Calculated properties

We ran r2SCAN on N-decorated O vacancy near the interface of amorphous SiO₂ on amorphous InGaZnO₄ (interface model 2) (distance from interface 1 into the amorphous SiO₂: 5.7 Å) (remark: one site in one model; not checked against measurements) and found that its passivation reaction energy (negative if exothermic) exchanging atoms with N2 molecules (Fermi level at mid-gap of amorphous InGaZnO4) is 0.14 eV and its passivation reaction energy (negative if exothermic) from NH3, releasing 3/2 H2 (Fermi level at mid-gap of amorphous InGaZnO4) is 1.13 eV.